HSE gives Bi2Sr2O5 (Pnma, #62) a magnetic moment of 0.00 μB per atom.
r²SCAN predicts that Ti4LiS8 (F-43m, #216) has a magnetic moment of 0.00 μB per atom.
PBE0 predicts that double perovskite WZnSr2O6 (P21/c, #14) has a magnetic moment of 0.00 μB per atom.
r²SCAN+rVV10 predicts that InHg2LiTe4 (I-42m, #121) has a magnetic moment of 0.00 μB per atom.
r²SCAN predicts that Si31C (I-43m, #217) has a magnetic moment of 0.00 μB per atom.
r²SCAN predicts that Ir3Co (Pm-3m, #221) has a magnetic moment of 0.00 μB per atom.
HSE gives LuSBr (Pmmn, #59) a magnetic moment of 0.00 μB per atom.
r²SCAN gives V2NbSi (P42/mmc, #131) (remark: the magnetic order is undecided) a magnetic moment of 0.00 μB per atom.
r²SCAN+rVV10 gives In10Sc19Rb4 (P-3m1, #164) (remark: the magnetic order is undecided) a magnetic moment of 0.25 μB per atom.
r²SCAN predicts that Ca7Al4Ge6 (Amm2) has a magnetic moment of 0.00 μB per atom.
r²SCAN gives Ta7RhGd8O32 (P1, #1) (remark: the magnetic order is undecided) a magnetic moment of 0.04 μB per atom.
r²SCAN predicts that half-Heusler IrHfAs has a magnetic moment of 0.00 μB per atom.